First-principles data

According to r²SCAN+rVV10, triclinic C<sub>16</sub>H<sub>24</sub>MgN<sub>2</sub>O<sub>8</sub> (space group P-1) has a ⟨V<sub>Bader</sub>⟩(N) of 15.0 Å^3, a ⟨V<sub>Bader</sub>⟩(H) of 5.8 Å^3, a ⟨V<sub>Bader</sub>⟩(Mg) of 4.6 Å^3, a ⟨V<sub>Bader</sub>⟩(C) of 9.2 Å^3 and a ⟨V<sub>Bader</sub>⟩(O) of 15.8 Å^3.